Calculated properties

Q: What does r2SCAN with spin–orbit coupling + Boltzmann transport with a constant relaxation time give for Cd$_2$Cu$_9$Ca (P4/mbm, no. 127) (geometry optimized at the r²SCAN level) (remark: the same calculation in r2SCAN missed its lab check on Hall coefficients for a constant mean free path)?
A: The weak-field ordinary Hall coefficient at 295 K with the magnetic field along the a axis is -1.14 ×10⁻¹⁰ m³/C, the initial slope dρ_H/dB of the ordinary Hall resistivity at 295 K for B ∥ c (negative if electron-like) is -1.93 ×10⁻¹⁰ m³/C and the orientation-averaged normal Hall coefficient at 295 K (low field, negative for n-type conduction) is -1.40 ×10⁻¹⁰ m³/C.